dissociation of adsorbed RhCl(PF3)2 into adsorbed Rh(PF3)2 and Cl on CO-precovered Rh(111) (7.6 CO per nm²), 1.57 nm² cell by rev-vdW-DF2 → breaking Rh-Cl bond distance at the TS 3.21 angstrom, absolute value of the transition-state imaginary frequency, frozen slab 39 cm⁻¹, net adsorbate charge at the transition state from Bader analysis -0.13 e, zero-point energy contribution to the forward activation barrier -0.01 eV
polar orthorhombic (Pca21) Hf0.5Zr0.5O2 with C on 3.12% of the anion sites and compensating vacancies on 3.12% of the O sites, stress-free, one quasi-random Hf16Zr16C2O60 cell by HSE06 on r²SCAN+rVV10 geometries (remark: not checked against measurements) → computed Eg (counting any defect levels) 3.35 eV
(101) surface of α-cristobalite SiO2 with a single-silanol density of 4.9 nm⁻², C atom (in C2H6O2Sb; bonded to 3 H and C) of the adsorbed product of the step O-Sb(OEt)2* + H2O → O-Sb(OH)(OEt)* + EtOH (earlier: Sb(OEt)3 binds at O-H and loses OEt as EtOH), coverage 0.61 per nm² by r²SCAN+rVV10 (remark: the product may have lower forms) → length of the C–H bond 1.09 angstrom, carbon–carbon bond length 1.51 angstrom, vertical distance above the highest heavy atom of the adsorbate-free surface 1.6 angstrom
pristine m-ZrO2(001), ordered monolayer of the amine C12H27N (R-NH2 → RNH2*, R = dodecyl), 2.48 molecules per nm², 2 per cell by optB88-vdW on rev-vdW-DF2 geometries (remark: not checked against measurements; the surface may rebuild to a lower form; includes a rearrangement of the surface) → per-molecule reaction energy ΔEr (from the uncoated surface and gaseous reactant, ΔEr < 0 favorable) -2.83 eV
gas-phase dissociative electron attachment e⁻ + Sb(SiMe3)Cl2 → Sb(SiMe3)Cl⁻ + Cl by B2GP-PLYP-D3(BJ)//ωB97X-D3(BJ) (remark: not checked against measurements) → thermodynamic energy threshold E_thr at 0 K 1.59 eV
amorphous In-Ga-Zn oxide (In:Ga:Zn = 3:1:1), O atom (bonded to 3 In and 1 Zn; 2.80 Å from the defect) at an O vacancy holding one H (charge -1; as H on metal; the missing O was bonded to 3 In and 1 Ga; nearest metals Ga at 1.6 Å, In at 1.8 Å, In at 2.3 Å, In at 2.7 Å and In at 3.4 Å) by r²SCAN (remark: not checked against measurements; a learned potential made the glass; metals trap two of the electrons, and in HSE06 such forms are almost never as stable as charge +1; without the cell's charged background, about 0.2 eV higher per unit of positive charge; with the core hole its sign may differ) → initial-state O 1s core-level binding energy shift relative to the O average in the defect-free film 0.25 eV, initial-state ΔBE(O 1s) vs. the same atom without the defect 0.24 eV
SiH3SiHSiH3 surface species on the silicon termination of C54-TiSi2(111) with CH3 preadsorbed at an areal density of 10.3 nm⁻², 1.36 nm² cell by r²SCAN+rVV10//rev-vdW-DF2 (remark: the same calculation in rev-vdW-DF2 missed its lab check on clean surfaces; the surface itself rearranges; the layer has a lower arrangement that the search missed; may include a further rebuilding of the surface; it binds differently on the clean surface) → change in E_ads with respect to the pristine surface (positive = less strongly bound) 1.75 eV
OH/H2O (3:1) on AlN(0001), one ligand per top Al atom, recoil ejection of N from the surface, kick along the outward normal to the N atom, which has 4 N-Al bonds to the surface and lies 2.87 Å below the highest atom, 1.00 nm² cell at 0 K, one trajectory after a recoil of 16.32 eV by r²SCAN molecular dynamics → E_kin,⊥ of the N atom at 41.99 fs 1.92 eV, E_kin,⊥ of the N atom at 52.49 fs 1.69 eV, E_kin,⊥ of the N atom at 62.86 fs 1.57 eV, E_kin,⊥ of the N atom at 74.76 fs 1.49 eV, E_kin,⊥ of the N atom at 85.64 fs 1.46 eV
a-In-Ga-O (cation ratio In:Ga = 2:1), O atom (bonded to 2 In and 2 Ga at 1.93 to 2.22 Å), defect-free, quenched sample 3 by r²SCAN with semicore states (remark: such values missed their lab check; a learned potential made the glass) → ¹⁷O C_Q -2.31 MHz
the reaction IrCl3* → IrCl2* + Cl* on Si-terminated IrSi(011) (axes b < a < c) precovered with 7.6 Si per nm², 1.57 nm² cell by harmonic transition-state theory on r²SCAN+rVV10//rev-vdW-DF2 (remark: the same calculation in rev-vdW-DF2 missed its lab check on clean surfaces' barriers; an adsorbed state may be short-lived; it may split as it lands; no saddle, as the path falls straight to the products; may be too fast, as any rise to the separated fragments isn't counted) → lg(k_fwd/s⁻¹) at 200 °C 11.8, lg(k_fwd/s⁻¹) at 300 °C 12.0, lg(k_fwd/s⁻¹) at 400 °C 12.2
cubic diamond (C), substitutional Be impurity adjacent to a monovacancy, charge -1, spin 1/2, about Cs symmetry, nucleus: C with 3 C at 1.50 to 1.53 Å and 1 Be at 1.81 Å, 2.97 Å from the atom with the most spin, mean of 2 alike by HSE → isotropic HFCC for ¹³C -22.5 MHz, axial component b of the carbon-13 hyperfine tensor (A∥ = a + 2b) -6.54 MHz, Voronoi spin population of the atom -0.057 electrons, l = 0 projected spin population in the atom's PAW sphere -0.004 electrons, net p-electron spin within the atom's projector augmented-wave sphere -0.035 electrons
V_O near the a-HfO2/a-Al2O3 interface, 3.0 Å into the amorphous Al2O3 from interface 1, at a site bonded to 3 Al by TASK (remark: one site in one model; not converged with the cell's size; a lower structure may be missing; the same calculation in HSE06 missed its lab check) → U_eff (q = +1) -0.92 eV